Computed values

Task: estimate the MACE-MPA-0 (machine-learned potential) result for S3Se (Im-3m, #229) (remark: doubtful: the cell and its end members may not have kept one structure).
Answer: energy of mixing from S and Se in the Pm-3m structure 3.110 meV/atom